Calculated properties

crystal; case; functional; remark; mean internuclear distance r of the bonds taking part in the stretch [Å]
OH-terminated α-cristobalite SiO2(101) with 4.9 single Si-OH groups per nm²; "band of the Si-O stretch of O bonded to Hf and Si (mixed with the Hf-O stretch of O bonded to Hf and Si; one mode per cell) at the reacting site after the step O-Hf(OMe)3* + H2O → O-Hf(OH)(OMe)2* + MeOH (earlier: Hf(OMe)4 monomer binds at O-H and loses OMe as MeOH), A_cell = 1.6 nm²"; DFT-PBEsol; the product may have lower forms; 1.616